Computed values

α-cristobalite SiO2(101) with 4.9 single silanols per nm², C atom (in C7H19HfN2O; bonded to 3 H and O) of the adsorbed product of the step O-Hf(NEtMe)3* + MeOH → O-Hf(NEtMe)2(OMe)* + HNEtMe (earlier: Hf(NEtMe)4 binds at O-H and loses NEtMe as HNEtMe), coverage 0.61 per nm² by r2SCAN on r2SCAN+rVV10 geometries (remark: the product may have lower forms) -> net Bader charge of the carbon atom in the ground state 0.52 e, atoms-in-molecules (AIM) charge on C with the core vacancy present and its charge counted -0.57 e, adsorbate Bader electron gain in the core-hole state (overstates charge transfer) 0.08